Computed values

* BiSb3S2Se4 in Pm, no. 6: r²SCAN+D3(BJ)+SOC energy of mixing ΔE_mix (reference states: Sb2SSe2 and Bi2SSe2, both in space group R3m) -2.965 meV/atom